Calculated properties

Crystal	Space group	Case	Functional	Remark	Result
beta-Ga$_{2}$O$_{3}$	C2/m, no. 12	substitutional Cd impurity at the Ga site ($\mathrm{Cd_{Ga}}$), Ga site in a shell of 6 O, mean radius 2.00 Å, charge states 0 and -1 with net moments of 1 μB and 0 μB respectively	HISS	such values missed their lab check	ΔE$_{rel}$ at q = 0, initial geometry q = -1 0.99 eV; Huang–Rhys factor in charge state 0, starting from the geometry of charge state -1 27; effective phonon frequency ħΩ for charge state 0 in the 0/-1 configuration coordinate diagram 30 meV; ΔE$_{rel}$ at q = -1, initial geometry q = 0 1.35 eV; Huang–Rhys factor in charge state -1, starting from the geometry of charge state 0 32; effective phonon frequency ħΩ for charge state -1 in the 0/-1 configuration coordinate diagram 37 meV
c-Si	-	Sn–Cl complex ($\mathrm{Sn_{Si}}$–$\mathrm{Cl_{i}}$), spin magnetic moments of 0 and 1 μB in charge states +1 and 0, respectively	DD-r2SCAN	the pair isn't bound at some charges; from an extrapolated curve; such values missed their lab check	ΔE$_{rel}$ at q = 0, initial geometry q = +1 0.04 eV; Huang–Rhys factor in charge state 0, starting from the geometry of charge state +1 3.1
β-N$_{4}$Si$_{3}$	-	Al–O complex ($\mathrm{Al_{Si}}$–$\mathrm{O_{N}}$), N site in a shell of 3 Si, mean radius 1.73 Å, charge states -1 and -2 with net moments of 1 μB and 0 μB respectively	DD-r2SCAN	one charge is never the lowest (negative U); the pair isn't bound at some charges; such values missed their lab check	ΔE$_{rel}$ at q = -1, initial geometry q = -2 1.32 eV; Huang–Rhys factor in charge state -1, starting from the geometry of charge state -2 26; effective phonon frequency ħΩ for charge state -1 in the -1/-2 configuration coordinate diagram 45 meV; ΔE$_{rel}$ at q = -2, initial geometry q = -1 1.38 eV; Huang–Rhys factor in charge state -2, starting from the geometry of charge state -1 26; effective phonon frequency ħΩ for charge state -2 in the -1/-2 configuration coordinate diagram 48 meV
monoclinic O$_{2}$Zr	P2$_{1}$/c, no. 14	substitutional C impurity at the O site ($\mathrm{C_{O}}$), O site with Zr coordination number 3 and average bond distance 2.09 Å, supercell moment 1 μB for charge +5, 0 μB for charge +4, metastable atomic arrangement for charge +5	r2SCAN	it has rearranged away from the named sites; one charge is never the lowest (negative U); from an extrapolated curve; such values missed their lab check	ΔE$_{rel}$ at q = +5, initial geometry q = +4 1.87 eV; Huang–Rhys factor in charge state +5, starting from the geometry of charge state +4 23
zinc blende AsGa	F-43m, no. 216	O–vacancy complex ($\mathrm{O_{As}}$–$\mathrm{V_{As}}$), N↑ − N↓ equivalent to 1 μB at q = -1 and 0 μB at q = -2, higher-lying local minimum at q = -1	HISS	one charge is never the lowest (negative U); the same atoms are lower as another defect; such values missed their lab check	ΔE$_{rel}$ at q = -1, initial geometry q = -2 0.54 eV; ΔE$_{rel}$ at q = -2, initial geometry q = -1 0.65 eV
3C-CSi	-	substitutional Zn impurity at the Si site ($\mathrm{Zn_{Si}}$), spin magnetic moments of 3 and 2 μB in charge states +1 and 0, respectively	HSE06	such values missed their lab check	ΔE$_{rel}$ at q = +1, initial geometry q = 0 0.29 eV; Huang–Rhys factor in charge state +1, starting from the geometry of charge state 0 5.6; effective phonon frequency ħΩ for charge state +1 in the +1/0 configuration coordinate diagram 43 meV; ΔE$_{rel}$ at q = 0, initial geometry q = +1 0.32 eV; Huang–Rhys factor in charge state 0, starting from the geometry of charge state +1 5.8; effective phonon frequency ħΩ for charge state 0 in the +1/0 configuration coordinate diagram 47 meV
argutite (GeO$_{2}$)	-	substitutional N impurity at the O site ($\mathrm{N_{O}}$), spin magnetic moments of 0 and 1 μB in charge states +3 and +2, respectively	r2SCAN	it has rearranged away from the named sites; one charge is never the lowest (negative U); the same atoms are lower as another defect; one charge would lose its carrier to a band; from an extrapolated curve; such values missed their lab check	ΔE$_{rel}$ at q = +3, initial geometry q = +2 1.40 eV; ΔE$_{rel}$ at q = +2, initial geometry q = +3 4.57 eV
rutile O$_{2}$Ti	P4$_{2}$/mnm, no. 136	substitutional Os impurity at the Ti site ($\mathrm{Os_{Ti}}$), spin magnetic moments of 2 and 1 μB in charge states 0 and -1, respectively	HSE06	depends on the cell's size; such values missed their lab check	ΔE$_{rel}$ at q = 0, initial geometry q = -1 0.68 eV; Huang–Rhys factor in charge state 0, starting from the geometry of charge state -1 20; effective phonon frequency ħΩ for charge state 0 in the 0/-1 configuration coordinate diagram 24 meV; ΔE$_{rel}$ at q = -1, initial geometry q = 0 0.61 eV; Huang–Rhys factor in charge state -1, starting from the geometry of charge state 0 18; effective phonon frequency ħΩ for charge state -1 in the 0/-1 configuration coordinate diagram 23 meV
monoclinic HfO$_{2}$	-	F–Ti complex ($\mathrm{F_{O}}$–$\mathrm{Ti_{Hf}}$), O site in a shell of 3 Hf, mean radius 2.08 Å, charge states 0 and -1 with net moments of 1 μB and 2 μB respectively	HISS	such values missed their lab check	ΔE$_{rel}$ at q = 0, initial geometry q = -1 1.09 eV; Huang–Rhys factor in charge state 0, starting from the geometry of charge state -1 17; effective phonon frequency ħΩ for charge state 0 in the 0/-1 configuration coordinate diagram 59 meV; ΔE$_{rel}$ at q = -1, initial geometry q = 0 1.06 eV; Huang–Rhys factor in charge state -1, starting from the geometry of charge state 0 18; effective phonon frequency ħΩ for charge state -1 in the 0/-1 configuration coordinate diagram 54 meV
wurtzite AlN	-	substitutional C impurity at the Al site ($\mathrm{C_{Al}}$), N↑ − N↓ equivalent to 0 μB at q = -1 and 1 μB at q = -2, higher-lying local minimum at q = -1	DD-r2SCAN	it has rearranged away from the named sites; one charge is never the lowest (negative U); from an extrapolated curve; such values missed their lab check	ΔE$_{rel}$ at q = -2, initial geometry q = -1 2.93 eV
α-quartz SiO2	P3221	vacancy of Si next to interstitial H, net spin 2 μB at charge +1 and 1 μB at charge 0	HSE06	from an extrapolated curve; such values missed their lab check	ΔE$_{rel}$ at q = +1, initial geometry q = 0 2.58 eV
wurtzite GaN	-	F–Mn complex ($\mathrm{F_{N}}$–$\mathrm{Mn_{Ga}}$), spin magnetic moments of 4 and 5 μB in charge states 0 and -1, respectively	HSE06	one charge is never the lowest (negative U); may be a broken-symmetry spin state; it has rearranged away from the named sites; from an extrapolated curve; such values missed their lab check	ΔE$_{rel}$ at q = -1, initial geometry q = 0 0.96 eV; Huang–Rhys factor in charge state -1, starting from the geometry of charge state 0 39
α-Al$_{2}$O$_{3}$	R-3c, no. 167	Ta at an interstitial site ($\mathrm{Ta_{i}}$), spin magnetic moments of 1 and 0 μB in charge states +4 and +3, respectively	HSE06	the same atoms are lower as another defect; an unsure charge correction; such values missed their lab check	ΔE$_{rel}$ at q = +4, initial geometry q = +3 1.44 eV; ΔE$_{rel}$ at q = +3, initial geometry q = +4 2.47 eV
cubic O$_{3}$Y$_{2}$	-	substitutional Zr impurity at the Y site ($\mathrm{Zr_{Y}}$), Y site with O coordination number 6 and average bond distance 2.28 Å, supercell moment 0 μB for charge +1, 1 μB for charge 0, metastable atomic arrangement for charge +1	r2SCAN	from an extrapolated curve; such values missed their lab check	ΔE$_{rel}$ at q = 0, initial geometry q = +1 1.06 eV; Huang–Rhys factor in charge state 0, starting from the geometry of charge state +1 26
monoclinic GaInO$_{4}$Zn	P2/m, no. 10	Li–N complex ($\mathrm{Li_{Zn}}$–$\mathrm{N_{O}}$), cations ordered, O site, first shell of 2 Ga + 2 Zn with mean distance 2.03 Å, m$_{tot}$ = 1 μB at q = +3 and 2 μB at q = +2, metastable (not lowest-energy) state at q = +3	HSE06	it has rearranged away from the named sites; one charge is never the lowest (negative U); one charge would lose its carrier to a band; from an extrapolated curve; such values missed their lab check	ΔE$_{rel}$ at q = +3, initial geometry q = +2 1.28 eV; Huang–Rhys factor in charge state +3, starting from the geometry of charge state +2 39